Computed values

r2SCAN on HSE06 geometries run on HZO in Pc, no. 7, C incorporated on the O sublattice, polar orthorhombic phase, Hf and Zr in alternate (001) planes, charge +1, spin 1/2, on the O site with 2 Hf and 2 Zr at a mean 2.19 Å, about C1 symmetry, nucleus: Hf with 6 O at 2.06 to 2.25 Å and 1 C at 2.36 Å, 2.36 Å from the atom with the most spin (remark: this charge is never the stable one; the isotropic part lacks core polarization) finished: isotropic ¹⁷⁷Hf hyperfine coupling a = 70.1 MHz, axial ¹⁷⁷Hf hyperfine coupling b (A∥ = a + 2b) = 6.99 MHz
HSE06 ΔSCF on r2SCAN geometries run on beta-silicon nitride in P63/m, no. 176, complex formed by a N vacancy defect and P incorporated on the Si sublattice, charge 0, on the N site with 3 Si at 1.73 to 1.74 Å, atom: Si with 3 N at 1.75 to 1.80 Å, 1.6 Å from the defect (remark: such values missed their lab check; the frozen core may make Si's shifts 10 to 20% too large) finished: core-level Si 2p binding-energy shift (relative to the perfect crystal) = -0.60 eV
transition-state theory on r2SCAN+rVV10 (no better than guessing on published processes) run on TiN(100) (bare) versus OH-terminated a-SiO2 at 4.1 per nm², initial uptake of MoCl5 after the inhibitor pivalic acid (100 Pa; a layer with a one-molecule gap in each cell wherever it stays), p_precursor = 10 Pa (remark: this method missed its lab check on sticking probabilities; first steps on ideal surfaces, not a film's selectivity; one patch of a glass that a learned potential made; the slab has a lower form; this approach missed its lab check on selectivity; uptake on TiN(100) is rough) finished: log10 of the uptake rate on TiN(100) over that on SiO2 (250 °C) = 4.9
rev-vdW-DF2//r2SCAN+rVV10 run on HF adsorbed on graphite(0001), associative (non-dissociative) adsorption at 0.77 nm⁻² (remark: not checked against measurements) finished: adsorption energy (negative if bound) = -0.13 eV